First-principles data

a-InGaZnO4 (low density, 5.24 g/cc), Zn atom (neighbours O at 1.92, 1.95 and 2.34 Å; H at 1.64 Å; nearest metal Zn at 2.64 Å; 1.64 Å from the defect) at interstitial H (charge -1; as H on metal; nearest metals Zn at 1.6 Å, Zn at 1.8 Å, Zn at 3.3 Å, Ga at 3.4 Å and Ga at 3.7 Å) / HSE06 on r²SCAN geometries (remark: such values missed their lab check; a learned potential made the glass; usually not the lowest form at this charge) / ⁶⁷Zn quadrupole coupling constant (C_Q) 38.9 MHz / EFG tensor asymmetry 0.31